Calculated properties

compound  case  method  remark  result
thermal ALD of NiSi on Ni/Si-terminated NiSi(010) (axes b < a < c) from Ni(Me-amd)2, then SiHCl3, then H2  doses: 10 Pa for 2 s then 100 Pa for 10 s then 100 Pa for 10 s, with 5 s purges, Me-amd: N,N'-dimethylacetamidinate  a mean-field microkinetic model on rev-vdW-DF2 (worse than guessing on published processes)  this model missed its lab check; growth from the precursor alone may be false; the precursor already loosens a ligand as it lands; the model has no sink for the precursor's carbon, so any that stays limits growth; saturation is unsure, as dense layers rebuild the surface; no growth of NiSi, with solid Si3N4 favoured; that may be false, as this functional puts deposition too far uphill  net number of Ni atoms deposited per unit area per cycle at 100 °C 0.012 atoms/nm²; net number of Si atoms deposited per unit area per cycle at 100 °C 0.0054 atoms/nm²
a-Ga-Zn-O (cation ratio Ga:Zn = 2:1)  O atom (bonded to 1 Ga and 2 Zn at 1.78 to 1.95 Å), defect-free, quenched sample 7  r2SCAN  such values missed their lab check; a learned potential made the glass  ¹⁷O QCC (C_Q) 3.80 MHz; EFG asymmetry parameter η 0.29
N_O + H near the interface of amorphous HfO2 on amorphous InGa3Zn2O8  2.3 Å into the amorphous InGa3Zn2O8 from interface 1  HISS  one site in one model; a metastable level in HSE06; the passivant doesn't stay bonded at the defect; includes a wider rearrangement of the stack; its depth differs with its charge; the same calculation in HSE06 missed its lab check  Fermi level above the amorphous InGa3Zn2O8 VBM at which charge states +4 and +2 have equal formation energy 2.65 eV
Al(N(CH3)2)3 adsorbed on Al/Rh-terminated RhAl(110)  -  detailed balance with unit sticking on rev-vdW-DF2  this method missed its lab check on binding energies  log₁₀ of the desorption rate coefficient in s⁻¹ at 400 °C -0.7
reaction Si3H8* → SiH3SiH2* + SiH3* on Si-terminated C54-TiSi2(111) precovered with 15.4 F per nm²  1.36 nm² cell  rev-vdW-DF2  this method missed its lab check on clean surfaces' barriers; the layer has a lower arrangement that the search missed; the surface itself rearranges; counts from the reactant's rearranged layer; the top may be too high, as its layer is in a higher form than the reactant's; may include a further rebuilding of the surface; only an estimate, as no saddle converged  apparent activation energy relative to the gas-phase reactant 2.48 eV
a-In-Zn-O (cation ratio In:Zn = 5:1)  O atom (neighbours Zn at 2.00 Å (which has 4 O), In at 2.11 Å (5 O), In at 2.19 Å (6 O), In at 2.41 Å (5 O); 3.24 Å from the defect) at an O vacancy (charge 0; the missing O was bonded to 3 In; nearest metals In at 1.7 Å, In at 1.8 Å, In at 2.1 Å, In at 3.5 Å and In at 3.8 Å)  LAK ΔSCF on r²SCAN geometries  not checked against measurements; a learned potential made the glass; it may ionize in a larger cell  O 1s core-level binding energy shift relative to the O average in the defect-free film 0.03 eV
single Sn adatom at a close-packed step of Ir(100)  -  transition-state theory on RPBE with r²SCAN+rVV10's prefactor  the same calculation in r2SCAN+rVV10 missed its lab check on barriers  k_terrace per path for hopping (T = 25 °C) 44 s⁻¹; k_terrace per path for hopping (T = 100 °C) 6400 s⁻¹; k_terrace per path for hopping (T = 250 °C) 1.9e+06 s⁻¹; k_terrace per path for hopping (T = 400 °C) 4.4e+07 s⁻¹
GaP (F-43m) with 6.25% of the Ga atoms replaced by Ge (1.5×10²¹ cm⁻³)  periodic array of neutral dopants, at the undoped r2SCAN lattice, no spin-orbit coupling  r2SCAN  the same calculation in HSE06 missed its lab check  calculated bandgap shift of the undoped host with the same number of added electrons and a uniform compensating background -0.019 eV